Simulation summary

According to DFT-r2SCAN, double perovskite Cs₂AgAuCl₆ in I4/mmm has a theoretical band gap of 0.7 eV.
At the DFT-HSE06 level, HgAu₂O₄ in I4₁/a shows a theoretical band gap of 2.1 eV.
At the DFT-HSE06 level, YP8I3 in P-1 shows a theoretical band gap of 0.7 eV.
According to DFT-HSE06, Li₃HgN in Pm3̄m has a theoretical band gap of 0.0 eV.